Crystal & Symmetry & measured & Functional & Result \\
\hline
LaMnO3 & C2/c & LaMnO3 (Pnma): ordered moment 3.7 μB (for Mn) & HSE06 & maximum magnitude of the atomic-sphere moment μ(Mn) 3.44 Bohr magnetons \\
BiMgRh2O6 & R3 & - & HSE06 & maximum magnitude of the atomic-sphere moment μ(O) 0.15 Bohr magnetons; maximum magnitude of the atomic-sphere moment μ(Rh) 0.12 Bohr magnetons \\
SrCa7Mn6Al2O20 & P1 & - & HSE06 & maximum magnitude of the atomic-sphere moment μ(Mn) 3.28 Bohr magnetons \\
Ag$_2$FeF$_6$ & C2/m, No. 12 & - & HSE06 & maximum magnitude of the atomic-sphere moment μ(Fe) 4.07 Bohr magnetons; maximum magnitude of the atomic-sphere moment μ(Ag) 0.33 Bohr magnetons \\
Cs3Ag2VCl9 & P-3m1 & - & HSE06 & maximum magnitude of the atomic-sphere moment μ(V) 1.77 Bohr magnetons; maximum magnitude of the atomic-sphere moment μ(Ag) 0.19 Bohr magnetons; maximum magnitude of the atomic-sphere moment μ(Cl) 0.15 Bohr magnetons \\
TlMoCl$_5$ & P-1, No. 2 & - & HSE06 & maximum magnitude of the atomic-sphere moment μ(Mo) 1.37 Bohr magnetons \\
Ni3Cr10O18 & P-3 & - & HSE06 & maximum magnitude of the atomic-sphere moment μ(Cr) 2.45 Bohr magnetons; maximum magnitude of the atomic-sphere moment μ(Ni) 1.69 Bohr magnetons; maximum magnitude of the atomic-sphere moment μ(O) 0.13 Bohr magnetons \\
Cs$_2$TaBr$_5$Cl & I4mm, No. 107 & - & HSE06 & maximum magnitude of the atomic-sphere moment μ(Ta) 0.54 Bohr magnetons \\
Ag$_2$Cu$_2$Cl$_5$ & P2$_1$/m, No. 11 & - & HSE06 & maximum magnitude of the atomic-sphere moment μ(Cu) 0.38 Bohr magnetons \\
TlAg$_2$VCl$_6$ & P1, No. 1 & - & HSE06 & maximum magnitude of the atomic-sphere moment μ(V) 1.76 Bohr magnetons \\
Cs$_3$MnF$_5$ & I4/mcm, No. 140 & - & HSE06 & maximum magnitude of the atomic-sphere moment μ(Mn) 4.04 Bohr magnetons \\
Sr3Ta2MoO9 & P-3m1 & - & HSE06 & maximum magnitude of the atomic-sphere moment μ(Mo) 1.41 Bohr magnetons; maximum magnitude of the atomic-sphere moment μ(Ta) 0.10 Bohr magnetons \\
SrAg2MnBr8 & P2/m & - & HSE06 & maximum magnitude of the atomic-sphere moment μ(Mn) 4.29 Bohr magnetons; maximum magnitude of the atomic-sphere moment μ(Ag) 0.21 Bohr magnetons; maximum magnitude of the atomic-sphere moment μ(Br) 0.19 Bohr magnetons \\
Mn2SnF8 & C2/m & - & HSE06 & maximum magnitude of the atomic-sphere moment μ(Mn) 4.26 Bohr magnetons \\
Ca$_3$Fe$_5$Sn$_3$O$_{16}$ & Pm, No. 6 & - & HSE06 & maximum magnitude of the atomic-sphere moment μ(Fe) 4.06 Bohr magnetons; maximum magnitude of the atomic-sphere moment μ(O) 0.29 Bohr magnetons \\
Cs$_3$Na$_3$MnCl$_8$ & R-3m, No. 166 & - & HSE06 & maximum magnitude of the atomic-sphere moment μ(Mn) 4.54 Bohr magnetons \\